Computed values

r2SCAN+U run on copper titanate (space group C2/m, monoclinic) finished: calculated band gap = 1.81 eV
r2SCAN run on Hf₆CN (space group P3̄1c, trigonal) finished: net moment = 0.00 μB per atom